{"formula": "ThGeO4", "sg": "P2_1/c, #14", "xc": "HSE06", "formation energy from the elements [eV atom⁻¹]": -2.84}
{"formula": "TlGa2(BO3)3", "sg": "P-62c", "case": "(10-14) surface", "xc": "band alignment in G0W0 (on r2SCAN's bands)", "G0W0 ionization potential [eV]": 9.32, "electron affinity χ of the lowest-energy surface from G_0W_0 [eV]": 4.93}
{"formula": "EuSc4O6", "sg": "Cmcm, #63", "case": "(010)-oriented surface", "xc": "r²SCAN", "vacuum work function [eV]": 3.55}
{"formula": "vulcanite CuTe", "sg": "Pmmn", "xc": "r2SCAN+D4", "ρ_calc [g/cm^3]": 6.95, "ΔE vs. competing phases [meV/atom]": 9, "DOS(E_F) [per eV per atom]": 0.36, "measured": "density 7.09 g/cm³ (orthorhombic, 298 K)"}